Computed values

compound, space group, case, functional, result
BaPd₂O₃, "Cmmm, no. 65", -, PET-OMat-S (machine-learned potential), lowest optical-branch frequency at the BZ center (negative for an imaginary mode) -173.5 cm-1
L12-ordered AgCu₃, -, -, DFT-PBEsol, lowest optical-branch frequency at the BZ center (negative for an imaginary mode) 132.1 cm-1
ScCuAlSn, "Pmmm, no. 47", -, DFT-PBEsol, lowest optical-branch frequency at the BZ center (negative for an imaginary mode) 62.02 cm-1
ZrRu₆Si₅, "Cmmm, no. 65", -, PET-OMat-S (machine-learned potential), lowest optical-branch frequency at the BZ center (negative for an imaginary mode) 74.58 cm-1
K₂ZrCu₂S₄, "C2/m, no. 12", -, PET-OMat-S (machine-learned potential), lowest optical-branch frequency at the BZ center (negative for an imaginary mode) 68.86 cm-1
Au2NiSn, P4/mmm, -, optB86b-vdW, lowest optical-branch frequency at the BZ center (negative for an imaginary mode) 21.46 cm-1
MgScZr, "I4mm, no. 107", -, DFT-PBEsol, lowest optical-branch frequency at the BZ center (negative for an imaginary mode) 181.2 cm-1
Ti₄CrN₅, "I4/mmm, no. 139", -, MACE-MPA-0 (machine-learned potential), lowest optical-branch frequency at the BZ center (negative for an imaginary mode) 114.0 cm-1
Hf₂Zr₂C₃O, "R3̄m, no. 166", -, DFT-HSE06, lowest optical-branch frequency at the BZ center (negative for an imaginary mode) 97.42 cm-1
BAl₆As₆Sb, "R3m, no. 160", -, MACE-MPA-0 (machine-learned potential), lowest optical-branch frequency at the BZ center (negative for an imaginary mode) 32.77 cm-1
TiCo2Al5, I4/mmm, -, DFT-PBEsol, lowest optical-branch frequency at the BZ center (negative for an imaginary mode) 181.8 cm-1
YBiC3N6, Cm, -, PET-OMAD-S (machine-learned potential), lowest optical-branch frequency at the BZ center (negative for an imaginary mode) 78.01 cm-1
LaAu2ZnSb, P4/nmm, -, MACE-MPA-0 (machine-learned potential), lowest optical-branch frequency at the BZ center (negative for an imaginary mode) -27.58 cm-1
Ba₅Sb₂OTe, "P4/mmm, no. 123", -, DFT-PBEsol, lowest optical-branch frequency at the BZ center (negative for an imaginary mode) -64.26 cm-1
Nb₂WCo₄Ni, "Pmmm, no. 47", -, PET-OMat-S (machine-learned potential), lowest optical-branch frequency at the BZ center (negative for an imaginary mode) 90.91 cm-1
HfRhCoGa, F-43m, -, DFT-PBEsol, lowest optical-branch frequency at the BZ center (negative for an imaginary mode) 178.8 cm-1
VRe₈, "I4/mmm, no. 139", -, PET-OMAD-S (machine-learned potential), lowest optical-branch frequency at the BZ center (negative for an imaginary mode) -79.29 cm-1
hexalithium uranate (Li₆UO₆), "R3̄m, no. 166", +1% (0001) biaxial strain, DFT-PBEsol, lowest optical-branch frequency at the BZ center (negative for an imaginary mode) 40.94 cm-1; mean electronic dielectric constant ε_∞ 3.204; static refractive index n(0) averaged over directions 1.790; birefringence n_∥ − n_⊥ relative to the optic axis -0.073
KAg₂PS₄, "I4̄2m, no. 121", -, DFT-PBEsol, lowest optical-branch frequency at the BZ center (negative for an imaginary mode) 25.56 cm-1; mean electronic dielectric constant ε_∞ 6.274; static refractive index n(0) averaged over directions 2.505
Zr₃Se, "Cmcm, no. 63", -, DFT-HSE06, lowest optical-branch frequency at the BZ center (negative for an imaginary mode) 90.09 cm-1
UIrGa₅, "P4/mmm, no. 123", "+1.5% strain along the [100] axis, no transverse cell relaxation", DFT-r2SCAN, lowest optical-branch frequency at the BZ center (negative for an imaginary mode) 97.47 cm-1
C4H8N10O8, P-1, -, rVV10, lowest optical-branch frequency at the BZ center (negative for an imaginary mode) 49.54 cm-1
Cu3NO3Se, R3c, -, DFT-r2SCAN, lowest optical-branch frequency at the BZ center (negative for an imaginary mode) 43.50 cm-1
Ag₆BiSbTe₄Se₄, "P1, no. 1", -, PET-MAD-S 1.6 (machine-learned potential), lowest optical-branch frequency at the BZ center (negative for an imaginary mode) 12.04 cm-1